Simulation summary

DD-RSH-CAM gives a H interstitial (H_i) in magnesium oxide MgO (remark: this method missed its lab check) a most positive stable charge state of 1 e and a minimum stable charge state of -1 e. r²SCAN+rVV10 with HSE06 band edges gives a C substitutional on Se (CSe) in 2H-MoSe2 (remark: a further charge may be stable) a most positive stable charge state of 0.00 e and a minimum stable charge state of -1 e.